DFT results

Al2GaIn3Sb6 [Cm, No. 8] (under uniaxial strain of +1.2% in the [100] direction) was studied in DFT-PBEsol, where its E_strained − E_unstrained equals 1.045 meV atom⁻¹ and its stress along the uniaxial loading direction (positive for tension) equals 0.862 GPa.
Within CHGNet 0.3.0 (machine-learned potential), Sn2NiCu3Ag2 [Amm2, No. 38] (under biaxial strain of +2% in the (001) plane) is found to have an E_strained − E_unstrained of 2.252 meV atom⁻¹ and an average in-plane stress (σ_xx + σ_yy)/2 (tensile > 0) of 0.949 GPa.
ordered Sn0.125Si0.875 [Pm, No. 6] (ε_biax = +1.5% in the (100) plane, all other strains zero) was studied in PET-OMat-S (machine-learned potential), where its E_strained − E_unstrained equals 5.912 meV atom⁻¹ and its average in-plane stress (σ_xx + σ_yy)/2 (tensile > 0) equals 2.778 GPa.
Within DFT-PBE, TiHfSrBaO6 [F-43m, No. 216] (under biaxial strain of +1.2% in the (110) plane) is found to have an E_strained − E_unstrained of 3.502 meV atom⁻¹ and an average in-plane stress (σ_xx + σ_yy)/2 (tensile > 0) of 3.420 GPa.
Within PET-OMat-S (machine-learned potential), AlSc2Y3N6 [P3m1, No. 156] (under uniaxial strain of -1.2% in the [11-20] direction) is found to have an E_strained − E_unstrained of 1.476 meV atom⁻¹ and a stress along the uniaxial loading direction (positive for tension) of -3.141 GPa.
ordered Al0.75In0.25N [I4/mmm, No. 139] (under uniaxial strain of -1.2% in the [001] direction) was studied in SevenNet-l3i5 (machine-learned potential), where its E_strained − E_unstrained equals 1.118 meV atom⁻¹ and its stress along the uniaxial loading direction (positive for tension) equals -3.100 GPa.
half-Heusler BiCoZr (under uniaxial strain of -0.75% in the [110] direction) was studied in PET-OMAD-S (machine-learned potential), where its E_strained − E_unstrained equals 0.471 meV atom⁻¹ and its stress along the uniaxial loading direction (positive for tension) equals -1.090 GPa.
tetragonal TiBaO3 [P4mm, No. 99] (under biaxial strain of +1.5% in the (001) plane) was studied in DFT-PBEsol, where its E_strained − E_unstrained equals 5.041 meV atom⁻¹ and its average in-plane stress (σ_xx + σ_yy)/2 (tensile > 0) equals 4.395 GPa.
Within PET-OMat-S (machine-learned potential), Mo2NbTi [C2/m, No. 12] (shear strain of +4.5% between the [001] and [010] directions) is found to have an E_strained − E_unstrained of 5.690 meV atom⁻¹ and a τ_shear of 2.506 GPa.
MnP-type NiSi [Pnma] (+2.25% shear strain between [010] and [100]) was studied in PET-MAD-S 1.6 (machine-learned potential), where its E_strained − E_unstrained equals 2.355 meV atom⁻¹ and its τ_shear equals 2.831 GPa.
Within DFT-PBE, Al3Ni9C [P4/mmm, No. 123] (under biaxial strain of +2.4% in the (001) plane) is found to have an E_strained − E_unstrained of 8.532 meV atom⁻¹ and an average in-plane stress (σ_xx + σ_yy)/2 (tensile > 0) of 4.942 GPa.
Within rigid-ion Morse (force field), Ti3SrBa2O9 [Cmmm, No. 65] (under biaxial strain of -1% in the (001) plane) is found to have an E_strained − E_unstrained of 1.805 meV atom⁻¹ and an average in-plane stress (σ_xx + σ_yy)/2 (tensile > 0) of -2.341 GPa.